Compound & Space group & System & Theory & Remark & Result \\
\hline
BaFeO6I & P312, no. 149 & (11-20) facet, film thickness 7.9 Å & r²SCAN & not the ground state & EA 5.55 eV \\
NiZnAs & F-43m, no. 216 & In dopant on a Zn site (In(Zn)), 1 of 8 replaced & LDA & - & electronic DOS in a window of about ±0.4 eV centered on the Fermi energy 0.382 states/eV per atom \\
Rb2AgCoCl6 & Fm-3m & neutral Ag vacancy, 40-atom cell & r²SCAN & - & mean radial displacement of the defect's first coordination shell (positive outward) 0.013 Å; max. displacement of host atoms 0.102 Å \\
Sc4InBiN2 & P-6m2, no. 187 & neutral Sc vacancy (V(Sc)) (site 1 of 2), 32 atoms per supercell & LDA & - & electronic DOS in a window of about ±0.4 eV centered on the Fermi energy 0.492 states/eV per atom \\
BaSrPt & P3m1, no. 156 & (11-20) facet, film thickness 11.0 Å & SevenNet-0 (machine-learned potential) & - & E_surf 0.34 J/m2 \\
Ga3Al2P4Sb & Cm & (010) surface, 3.9 Å film & r2SCAN+SOC & doubtful: it includes the strain energy of another functional's geometry & E_surf 0.65 J/m2 \\
Nb4GaTe6Se2 & Imm2, no. 44 & - & r²SCAN & - & electronic DOS in a window of about ±0.4 eV centered on the Fermi energy 0.411 states/eV per atom \\
In3AsS3 & Cm, no. 8 & - & HSE06 & - & E_form -0.55 eV/atom \\
PdAu2 & R-3m, no. 166 & (10-11) facet, film thickness 3.7 Å & SG4 & - & vacuum work function 4.99 eV \\
CuSiAsS & R3m, no. 160 & - & r²SCAN & - & cell volume per atom 19.0 Å³/atom \\
Ir5In2Sn5 & I4mm, no. 107 & neutral In antisite on the Ir site (In(Ir)) (9-fold site), 36-atom supercell, referenced to the pure elements & r2SCAN+SOC & - & formation energy E_f 2.37 eV \\
YTaO4 & I4_1md, no. 109 & (1 1 0) facet, film thickness 12.2 Å & vdW-DF-cx & - & EA 3.29 eV \\